DFT results

| formula | system | functional | Bi–O(carboxy) bond length, shortest [Å] | maximum bond length d(Bi–O) to the ligand's carboxyl oxygen [Å] | Bi–OH bond length [Å] | shortest bond distance between bismuth and an aqua ligand [Å] | maximum Bi–O(water) bond length [Å] |
|---|---|---|---|---|---|---|---|
| aqueous species Bi(C₂H₅NO₂)(OH)(H₂O)₃²⁺ | distorted pentagonal pyramidal, singlet, ligand bound by 2 carboxyl O, protonated at amine N; ligand, in any protonation state: glycinate | B3LYP-D4/C-PCM with no outer waters | 2.476 | 2.559 | 2.112 | 2.498 | 2.517 |